We ran RPBE//rev-vdW-DF2 on CO2* → CO* + O* over Mo(110) with a CO precoverage of 10.7 per nm² (surface cell area 1.12 nm²) (remark: any barrier to entering the layer is left out; the saddle is mainly another motion than the bond's breaking) and found that its energy of the transition state relative to the gas-phase reactant is 1.87 eV.

When the reaction Ru(dmbd)(CO)3* → Ru(dmbd)(CO)2* + CO* on Ru(0001) precovered with 0.6 dmbd per nm² (1.59 nm² cell, dmbd: 2,3-dimethylbutadiene) is calculated with optB88-vdW//rev-vdW-DF2 (remark: the same calculation in rev-vdW-DF2 missed its lab check on clean surfaces' barriers), the energy of the transition state relative to the gas-phase reactant is -3.41 eV and the energy of the transition state less that on the clean surface, both relative to the gas is -0.05 eV.